First-principles data

formula, symmetry, method, remark, hole mass (harmonic mean over directions) [m_e]
SrGe₂Cl₆, C2/m, SCAN+rVV10, doubtful, 2.447